DFT results

## cubic Mn4Co8ZnIn3 [Pm-3m, no. 221], +1% biaxial strain parallel to (110)
PBEsol results
theoretical density: 9.173 g cm⁻³
average nearest-neighbor distance ⟨dNN⟩: 2.471 Å
distance from manganese to the closest atom in its first coordination shell: 2.476 Å
distance from manganese to the furthest atom in its first coordination sphere: 2.938 Å
strain component in the direction normal to (110): -0.733 %

## Mo3RuIrPt [Amm2]
r2SCAN results
near-Fermi-level density of states (DOS, window half-width ≈ 0.4 eV): 0.755 states/eV per atom